First-principles data

With r2SCAN, we obtain for AlAsO<sub>4</sub> (Cmmm, #65) a magnetic moment per atom of 0.00 μB per atom. With r2SCAN, we obtain for MgAlSi (Cmcm) a magnetic moment per atom of 0.00 μB per atom. Calculations on BF<sub>3</sub>O<sub>3</sub>Sn<sub>3</sub> (R3, #146) with r2SCAN+rVV10 yield a magnetic moment per atom of 0.00 μB per atom. Calculations on AcH<sub>3</sub>Ru (Pm-3m, #221) with r2SCAN (remark: the magnetic order is undecided) yield a magnetic moment per atom of 0.05 μB per atom. Calculations on NdS<sub>2</sub>Tl (R-3m, #166) with r2SCAN+rVV10 (remark: 4f moments left out) yield a magnetic moment per atom of 0.00 μB per atom. Calculations on BaFO<sub>2</sub>Sc (P4/mmm, #123) with r2SCAN yield a magnetic moment per atom of 0.00 μB per atom. Calculations on CaGe<sub>3</sub>Te<sub>4</sub> (Pm-3m, #221) with r2SCAN+rVV10 yield a magnetic moment per atom of 0.00 μB per atom. With r2SCAN, we obtain for Pb2PaO4Cl (P4/mmm) a magnetic moment per atom of 0.00 μB per atom. With HSE06, we obtain for LaNaPb<sub>2</sub>Se<sub>4</sub> (I4/mmm, #139) a magnetic moment per atom of 0.00 μB per atom. Calculations on As<sub>2</sub>Br<sub>2</sub>Ca<sub>2</sub>Th (R-3m, #166) with r2SCAN+rVV10 yield a magnetic moment per atom of 0.00 μB per atom. Calculations on OsSnZr (P-62m, #189) with r2SCAN yield a magnetic moment per atom of 0.00 μB per atom. With r2SCAN, we obtain for As<sub>2</sub>CuMgSm (P3m1, #156) (remark: 4f moments left out) a magnetic moment per atom of 0.00 μB per atom. Calculations on CdRbSb (P6<sub>3</sub>/mmc, #194) with r2SCAN yield a magnetic moment per atom of 0.00 μB per atom. Calculations on CaS<sub>4</sub>Sc<sub>2</sub> (P2<sub>1</sub>/m, #11) with r2SCAN yield a magnetic moment per atom of 0.00 μB per atom. With r2SCAN+rVV10, we obtain for La2In2I (P63/mmc) a magnetic moment per atom of 0.00 μB per atom. With r2SCAN+rVV10, we obtain for RbNaSnF6 (Pbcn) a magnetic moment per atom of 0.00 μB per atom. Calculations on PbS<sub>4</sub>Sb<sub>2</sub> (R-3m, #166) with HSE06 yield a magnetic moment per atom of 0.00 μB per atom. With r2SCAN, we obtain for F<sub>3</sub>Na (Pnnm, #58) a magnetic moment per atom of 0.00 μB per atom. With r2SCAN, we obtain for As<sub>2</sub>CaFe<sub>2</sub> (I4/mmm, #139) a magnetic moment per atom of 0.00 μB per atom. Calculations on IrSbTh (F-43m, #216) with r2SCAN yield a magnetic moment per atom of 0.00 μB per atom. With r2SCAN+rVV10, we obtain for CsS<sub>3</sub>Ta (P6<sub>3</sub>mc, #186) a magnetic moment per atom of 0.00 μB per atom. Calculations on BiBr<sub>3</sub>SeZn (P3m1, #156) with r2SCAN+rVV10 yield a magnetic moment per atom of 0.00 μB per atom. With r2SCAN+rVV10, we obtain for TaO2(ClO2) (Cc) a magnetic moment per atom of 0.00 μB per atom. With r2SCAN+rVV10, we obtain for AsBiO<sub>3</sub> (Cc, #9) a magnetic moment per atom of 0.00 μB per atom.